Simulation summary

Y-O bond breaking by aqueous HF/H₃O⁺ etchant in the Y(OH)₂(H₂O)-OSi(OH)₃ cluster model of Y silicate, 3 further explicit waters, etchant at 1 mol/L, its parts already together, a path on which the metal first binds the new group by PBE0-D3(BJ)/SMD//B3LYP-D4 (remark: this method missed its lab check; the change with temperature is unreliable; the metal has fewer neighbors than in many solids, so may react far more easily than its film; the metal may hold too few waters; ωB97M-V's barriers on metals are below measured ones; forms with a further bridge, which can be much lower, were left out) -> log10 of the Eyring rate constant per bond (s⁻¹) at 80 °C and 1 M preassociated etchant 6.9
the aqueous cleavage of the Si-O bond of SiH2(SiH3)-OH (a cluster model of silicon) by H3PO4, 3 further explicit waters, etchant at 1 mol/L, associative path by LC-ωPBE-D3(BJ)/SMD//B3LYP-D4 (remark: this method missed its lab check; the change with temperature is unreliable) -> lg(k/s⁻¹) per bond from Eyring theory at 80 °C and c(etchant) = 1 mol/L 4.1, lg(k/s⁻¹) per bond from Eyring theory at 160 °C and c(etchant) = 1 mol/L 4.1
wet chemical oxidation of the Ge-Si bond in SiGe (cluster model Ge(SiH₃)(OH)₂-SiH₃) by ClO⁻ in water, 3 further explicit waters, etchant at 1 mol/L, multistep oxidation by ωB97M-V/C-PCM//B3LYP-D4 (remark: this method missed its lab check; the change with temperature is unreliable; ωB97M-V's barriers for Ge and SiGe are far above those from measured etch rates) -> lg(k/s⁻¹) per bond from Eyring theory at 80 °C and c(etchant) = 1 mol/L 6.2
the aqueous cleavage of the Ge-F bond of [GeF5-F]²⁻ by acid hydrolysis with H3O⁺, 3 further explicit waters, etchant at 1 mol/L, dissociative path by LC-ωPBE-D3(BJ)/SMD//B3LYP-D4 (remark: this method missed its lab check; the change with temperature is unreliable) -> lg(k/s⁻¹) per bond from Eyring theory at 80 °C and c(etchant) = 1 mol/L 0.8, lg(k/s⁻¹) per bond from Eyring theory at 160 °C and c(etchant) = 1 mol/L 1.3